Calculated properties

Q: What does HSE06 at r²SCAN's lattice give for C on O's site next to Mo on In's site in bixbyite In2O3 in Ia-3 (charge +1, C1 symmetry)?
A: The d(C–Mo) at the defect is 1.758 Å.